Formula	System	Method	Remark	O 1s BE shift vs. mean O BE of the defect-free film [eV]
amorphous InGaZnO4 (cooled at 270 K/ps)	O atom (of a hydroxyl; neighbours Zn at 1.97 Å (which has 4 O), In at 2.29 Å (6 O), In at 2.50 Å (6 O); H at 0.987 Å; 0.99 Å from the defect) at interstitial H (charge -1; as a hydroxyl; nearest metals Zn at 2.2 Å, Zn at 2.3 Å, In at 2.5 Å, In at 2.6 Å and In at 2.7 Å)	LAK ΔSCF on r2SCAN geometries	a learned potential made the glass; metals trap two of the electrons, and in HSE06 such forms are almost never as stable as charge +1; includes a lasting rearrangement of the glass; without the cell's charged background, about 0.2 eV higher per unit of positive charge	1.22